First-principles data

Within HSE06 on r2SCAN geometries, an O atom (bonded to 1 Ga and 3 Zn at 1.83 to 2.41 Å) in a-In–Ga–Zn–O with cation ratio In:Ga:Zn = 1:3:6 (defect-free quenched configuration #6) (remark: such values missed their lab check; a learned potential made the glass) is found to have a ¹⁷O quadrupole coupling C_Q (eQV_zz/h) of 2.98 MHz.

the first transition state (TS1) for HF2⁻ attack on Si(GeH3)(SiH3)(OH)-GeH3 (a cluster representing SiGe) leading to Si–Ge bond rupture in water (3 further explicit waters, etchant at 1 mol/L, associative path; at this point: Si-F forms and 2 H transfers) was studied in ωB97M-V/SMD//B3LYP-D4, where its WBI of the Si–Ge bond to the leaving group equals 0.85, its central Si atomic charge (IAO) equals 0.71 e, its IAO-derived partial atomic charge on the Ge being displaced equals 0.08 e and its bond order (Wiberg) of the nascent Si–F bond equals 0.17.

heavily chlorine-doped ZnSe (F-43m, 1.4×10²¹ dopant atoms/cm³ on 6.25% of the selenium sites) (neutral impurities periodically arranged on sites of -43m symmetry, cell dimensions from r2SCAN for the undoped crystal) was studied in r2SCAN (remark: not checked against measurements), where its avg. NN bond length at the Cl atom equals 2.582 angstrom, its distance of Cl from the ideal lattice position equals 0.00 angstrom and its mean nearest-neighbour distance at the substitution site in the pristine host equals 2.454 angstrom.

The reaction Al-O + H2 → Al-H + H-O of one molecule with one Al-O bond in non-crystalline Al2SiO5 (for one representative 1.76 Å Al–O bond, attacked Al coordinated by 4 O, leaving O by 3 Al, at 114° and 128° to the breaking bond) was studied in rev-vdW-DF2 on r2SCAN+rVV10 geometries (remark: barely checked against measurements; a learned potential made the glass; probably about 0.2 eV too low, to judge by coupled cluster on molecules; the search is unsure in glasses with a metal; the attacked bond doesn't fully break; a higher saddle may lie on the way), where its reaction barrier measured from the free molecule and the empty glass equals 2.50 eV and its Ea (from the molecule's lowest state next to the bond) equals 2.46 eV.

the gas-phase dissociative electron attachment e⁻ + BMe2Ph → BMe2⁻ + Ph was studied in B2GP-PLYP-D3(BJ)//ωB97X-D3(BJ) (remark: not checked against measurements), where its minimum energy thermochemically required for the reaction at 0 K equals 5.02 eV.

One impact of a neutral 25 eV Cl atom on uncovered Ru(0001) substrate (0° off normal, aimed 0.1 Å from the uppermost Ru, initial line of flight 0.10 Å from top Ru and 1.48 Å from Ru at depth 2.0 Å, T_sub = 0 K, depth w.r.t. the uppermost host atom (+ below, − above)) was studied in r2SCAN molecular dynamics (remark: one trajectory, not a mean), where its change in potential energy ΔU at t = 704 fs equals 4.06 eV.

An O atom (bonded to 1 Ga and 2 Zn; 2.69 Å from the defect) at interstitial H (charge +1; as a hydroxyl; nearest metals Ga at 2.3 Å, Zn at 2.5 Å, In at 2.6 Å, Ga at 3.0 Å and In at 3.2 Å) in a-In–Ga–Zn–O with cation ratio In:Ga:Zn = 2:3:1 was studied in LAK on r2SCAN geometries (remark: such values missed their lab check; a learned potential made the glass), where its ¹⁷O quadrupole coupling C_Q (eQV_zz/h) equals 3.62 MHz.

Within rev-vdW-DF2, AlH(CH3) adsorbed on Al-terminated RuAl(100) precovered with 3.1 (Cp) per nm² (cell cross-section 1.61 nm^2) (remark: this method missed its lab check on clean surfaces; the clean surface's cell may differ in width) is found to have a coverage-induced change in adsorption energy from the clean surface (positive if weaker) of 0.04 eV.

an As dangling bond (backed by one Al, one Ga and one In) with added S near the interface of Al2O3 on As-terminated In0.5Ga0.5As(001) (in In0.5Ga0.5As, 0.8 Å from the lower As-terminated In0.5Ga0.5As(001)/Al2O3 interface (no. 2)) was studied in HISS (remark: one site in one model; the defect moves or rebonds away from this site; the site was built around H, so may be tight; a lower structure may be missing; the passivant also bonds to other atoms; a nearby site is lower; a lower state of another sort isn't counted; not checked against measurements), where its S removal energy referenced to the free atom at EF = (Ec + Ev)/2 of In0.5Ga0.5As (positive if bound) equals 3.35 eV.

Within harmonic transition-state theory on rev-vdW-DF2, the reaction AlCl3* → AlCl2* + Cl* on Al-terminated γ-TiAl(110) precovered with 3.7 CH3CH(CH3)O per nm² (cell cross-section 1.37 nm^2) (remark: this method missed its lab check on clean surfaces' barriers; the layer rearranges into a higher form than its reference, and a lower one may exist; the search may have missed a lower arrangement of the layer; any barrier to entering the layer is left out; no saddle, as the path falls straight to the products; may be too fast, as any rise to the separated fragments isn't counted) is found to have a log10 of the unblocked reaction probability per gas-surface encounter at 300 °C (no blocking by the layer) of 0.0.

Within G0W0@ωB97X-D3(BJ)//ωB97X-D3(BJ), gaseous AlCpCl2 (name: dichloro(cyclopentadienyl)aluminium) (remark: not checked against measurements) is found to have an EB of occupied level 2 (numbered from the HOMO, degenerate levels grouped) of 10.1 eV, an EB of occupied level 3 (numbered from the HOMO, degenerate levels grouped) of 11.1 eV, an EB of occupied level 4 (numbered from the HOMO, degenerate levels grouped) of 11.4 eV, an EB of occupied level 5 (numbered from the HOMO, degenerate levels grouped) of 11.7 eV, an EB of occupied level 6 (numbered from the HOMO, degenerate levels grouped) of 12.0 eV and an EB of occupied level 7 (numbered from the HOMO, degenerate levels grouped) of 12.8 eV.

A surface Al atom (bonded to 3 O, and to Cl of the adsorbate; 0.2 Å below the adsorbate-free surface's top heavy atom) beside intact adsorbed ZrCl4 on bare a-Al2O3 (adsorbed at a surface density of 0.90 × 10¹⁴ per cm²) was studied in HSE06 ΔSCF on r2SCAN+rVV10 geometries (remark: its lab check passed, but had no case like this; one small patch, and a learned potential made the glass; its calibration, in a metal, may not carry over; at best metastable, as a reacted form is lower), where its Al 2p3/2 core-level binding energy (CLBE, from the surface's pre-adsorption vacuum level, aligned to one measured peak) equals 80.03 eV.

Within LAK on r2SCAN geometries, an O atom (of a hydroxyl; neighbours In at 2.10 Å (which has 6 O), In at 2.27 Å (6 O), In at 2.48 Å (7 O); H at 0.973 Å; 0.97 Å from the defect) at interstitial H (charge +1; as a hydroxyl; nearest metals In at 2.4 Å, In at 2.4 Å, In at 2.5 Å, In at 2.7 Å and In at 3.5 Å) in amorphous In2O3 (remark: such values missed their lab check; a learned potential made the glass; the structure isn't a minimum in HSE06) is found to have a ¹⁷O quadrupole coupling C_Q (eQV_zz/h) of -6.11 MHz and a quadrupolar asymmetry parameter ηQ of 0.54.

Within CCSD(T) with measured sublimation enthalpies and rev-vdW-DF2's formation energy of the solid, the reaction Sc(MeCp)3(g) + 3/2 [AlCl3]2(g) + 3 H2(g) → Al3Sc(s) + 3 cyclo[C(CH2)CHCHCHCH](g) + 9 HCl(g) is found to have an enthalpy change of the reaction at 298 K of 16.74 eV.

Within LAK on r2SCAN geometries, an O atom (bonded to 2 In and 1 Zn; to 3 In and 1 Zn without the defect; 3.02 Å from the defect) at interstitial H (charge +1; as a hydroxyl; nearest metals Zn at 2.5 Å, Zn at 2.5 Å, Ga at 2.5 Å, In at 2.7 Å and In at 3.2 Å) in a-In–Ga–Zn–O with cation ratio In:Ga:Zn = 2:1:2 (remark: such values missed their lab check; a learned potential made the glass) is found to have a ¹⁷O quadrupole coupling C_Q (eQV_zz/h) of 4.82 MHz.

Within r2SCAN+rVV10 + harmonic transition-state theory on rescaled rev-vdW-DF2 geometries and vibrations, inward N diffusion at stepped Ir(211) (initial state: most stable surface site, final state: most stable subsurface site down to 2.15 Å, moving atom: the most weakly adsorbed of 4 N per cell (5.5 nm⁻²), others remain adsorbed) (remark: not checked against measurements; metastable, as a structure with two adatoms bonded lies lower) is found to have a decimal logarithm of the rate constant k in reciprocal seconds at 200 °C of -10.1, a decimal logarithm of the rate constant k in reciprocal seconds at 300 °C of -6.1 and a decimal logarithm of the rate constant k in reciprocal seconds at 400 °C of -3.3.